Formula; System; Theory; Remark; Result
gas-phase reaction Ga(hmds)3 → Ga(hmds)2 + hmds; hmds: bis(trimethylsilyl)amido; ωB97M-V//PBE0-D3(BJ); not checked against measurements; "bond dissociation enthalpy, ΔH_298 403.1 kJ/mol; reaction free energy at 298 K and 1 bar 318 kJ/mol; reaction free energy at 500 K and 1 bar 260 kJ/mol; reaction free energy at 700 K and 1 bar 204 kJ/mol"
the gas-phase reaction ZrCl3(NiPr2) → ZrCl3 + NiPr2; -; PBE0-D3(BJ); not checked against measurements; "bond dissociation enthalpy, ΔH_298 374.4 kJ/mol; reaction entropy change at 298 K, 1 bar 197 J/(mol K)"
gas-phase reaction Se(iBu)Cl → SeCl + iBu; -; ωB97M-V//PBE0-D3(BJ); -; "bond dissociation enthalpy, ΔH_298 258.2 kJ/mol; reaction free energy at 298 K and 1 bar 207 kJ/mol; reaction free energy at 500 K and 1 bar 171 kJ/mol; reaction free energy at 700 K and 1 bar 135 kJ/mol"
gas-phase reaction SiH3(CH2SiMe3) → SiH3 + CH2SiMe3; -; PBE0-D3(BJ); -; "bond dissociation enthalpy, ΔH_298 357.4 kJ/mol; reaction entropy change at 298 K, 1 bar 178 J/(mol K)"
the gas-phase reaction AgCl(thf) → AgCl + THF; thf: tetrahydrofuran; ωB97M(2)//PBE0-D3(BJ); not checked against measurements; bond dissociation enthalpy, ΔH_298 99.4 kJ/mol
gas-phase reaction TaF5(py) → TaF5 + pyridine; py: pyridine; PBE0-D3(BJ); not checked against measurements; "bond dissociation enthalpy, ΔH_298 131.7 kJ/mol; reaction entropy change at 298 K, 1 bar 164 J/(mol K)"
gas-phase reaction ZnH(NiPr2) → ZnH + NiPr2; -; CCSD(T)//PBE0-D3(BJ); not checked against measurements; bond dissociation enthalpy, ΔH_298 331.4 kJ/mol
gas-phase reaction BCl2(acac) → BCl2 + acac; acac: acetylacetonato; CCSD(T)//PBE0-D3(BJ); not checked against measurements; bond dissociation enthalpy, ΔH_298 554.9 kJ/mol
gas-phase reaction Ti(OiPr)4 → Ti(OiPr)3 + OiPr; -; PBE0-D3(BJ); not checked against measurements; "bond dissociation enthalpy, ΔH_298 390.6 kJ/mol; reaction entropy change at 298 K, 1 bar 234 J/(mol K)"
gas-phase reaction Hf(MeCp)(OEt)3 → Hf(MeCp)(OEt)2 + OEt; -; ωB97M-V//PBE0-D3(BJ); not checked against measurements; "bond dissociation enthalpy, ΔH_298 466.7 kJ/mol; reaction free energy at 298 K and 1 bar 407 kJ/mol; reaction free energy at 500 K and 1 bar 365 kJ/mol; reaction free energy at 700 K and 1 bar 323 kJ/mol"
gas-phase reaction Hf(NMe2)(OMe)3 → Hf(OMe)3 + NMe2; -; ωB97M-V//PBE0-D3(BJ); not checked against measurements; "bond dissociation enthalpy, ΔH_298 372.9 kJ/mol; reaction free energy at 298 K and 1 bar 313 kJ/mol; reaction free energy at 500 K and 1 bar 271 kJ/mol; reaction free energy at 700 K and 1 bar 228 kJ/mol"
gas-phase reaction WCl5(NH2) → WCl5 + NH2; -; PBE0-D3(BJ); "not checked against measurements; spin-orbit coupling is treated only roughly"; "bond dissociation enthalpy, ΔH_298 220.7 kJ/mol; reaction entropy change at 298 K, 1 bar 169 J/(mol K)"
the gas-phase reaction AsEt2 → AsEt + Et; -; CCSD(T)//PBE0-D3(BJ); -; bond dissociation enthalpy, ΔH_298 237.9 kJ/mol
the gas-phase reaction Zr(NMe2)3(NEt2) → Zr(NMe2)3 + NEt2; -; ωB97M-V//PBE0-D3(BJ); not checked against measurements; "bond dissociation enthalpy, ΔH_298 369.6 kJ/mol; reaction free energy at 298 K and 1 bar 313 kJ/mol; reaction free energy at 500 K and 1 bar 273 kJ/mol; reaction free energy at 700 K and 1 bar 234 kJ/mol"
gas-phase reaction GeH4 → GeH3 + H; -; ωB97M-V//PBE0-D3(BJ); -; "bond dissociation enthalpy, ΔH_298 350.8 kJ/mol; reaction free energy at 298 K and 1 bar 313 kJ/mol; reaction free energy at 500 K and 1 bar 286 kJ/mol; reaction free energy at 700 K and 1 bar 259 kJ/mol"
the gas-phase reaction Lu(OEt)3 → Lu(OEt)2 + OEt; -; CCSD(T)//PBE0-D3(BJ); not checked against measurements; bond dissociation enthalpy, ΔH_298 447.8 kJ/mol
gas-phase reaction Te(tBu)2 → Te(tBu) + tBu; -; CCSD(T)//PBE0-D3(BJ); spin-orbit coupling is treated only roughly; bond dissociation enthalpy, ΔH_298 201.4 kJ/mol
the gas-phase reaction SiCl(NH2)3 → Si(NH2)3 + Cl; -; ωB97M-V//PBE0-D3(BJ); -; "bond dissociation enthalpy, ΔH_298 507.7 kJ/mol; reaction free energy at 298 K and 1 bar 465 kJ/mol; reaction free energy at 500 K and 1 bar 436 kJ/mol; reaction free energy at 700 K and 1 bar 408 kJ/mol"
the gas-phase reaction Ge(OH)2 → Ge(OH) + OH; -; ωB97M-V//PBE0-D3(BJ); not checked against measurements; "bond dissociation enthalpy, ΔH_298 443.5 kJ/mol; reaction free energy at 298 K and 1 bar 398 kJ/mol; reaction free energy at 500 K and 1 bar 368 kJ/mol; reaction free energy at 700 K and 1 bar 338 kJ/mol"
gas-phase reaction SbMe2(NH2) → SbMe2 + NH2; -; ωB97M-V//PBE0-D3(BJ); not checked against measurements; "bond dissociation enthalpy, ΔH_298 275.4 kJ/mol; reaction free energy at 298 K and 1 bar 231 kJ/mol; reaction free energy at 500 K and 1 bar 200 kJ/mol; reaction free energy at 700 K and 1 bar 171 kJ/mol"
gas-phase reaction SnMe3(acac) → SnMe2(acac) + Me; acac: acetylacetonato; ωB97M-V//PBE0-D3(BJ) in PySCF; -; bond dissociation enthalpy, ΔH_298 280.7 kJ/mol
gas-phase reaction Zn(acac)2(PMe3) → Zn(acac)2 + PMe3; acac: acetylacetonato; r2SCAN-D4//PBE0-D3(BJ); not checked against measurements; bond dissociation enthalpy, ΔH_298 45.3 kJ/mol
gas-phase reaction Si(NHiPr)(OMe)3 → Si(OMe)3 + NHiPr; -; ωB97M-V//PBE0-D3(BJ); not checked against measurements; "bond dissociation enthalpy, ΔH_298 467.3 kJ/mol; reaction free energy at 298 K and 1 bar 408 kJ/mol; reaction free energy at 500 K and 1 bar 365 kJ/mol; reaction free energy at 700 K and 1 bar 323 kJ/mol"
the gas-phase reaction WOCl4(NHMe2) → WOCl4 + HNMe2; -; PBE0-D3(BJ); this method missed its lab check; "bond dissociation enthalpy, ΔH_298 96.7 kJ/mol; reaction entropy change at 298 K, 1 bar 173 J/(mol K)"